Compound & System & Theory & Remark & IAO partial charge on N in the ground state [e] \\
\hline
Si3N4 on the polar faces of Al0.25Ga0.75N & N atom (bonded to 3 Si at 1.66 to 1.73 Å; 2.3 Å from the defect's centre; 3.9 Å into the amorphous Si3N4 from the interface at the N face (000-1) of Al0.25Ga0.75N) at an N vacancy (charge -1; 4.0 Å into the amorphous Si3N4 from the interface at the N face (000-1) of Al0.25Ga0.75N) in a stack & HSE06 & one small model of the interface; a bond of the stack has broken & -1.14 \\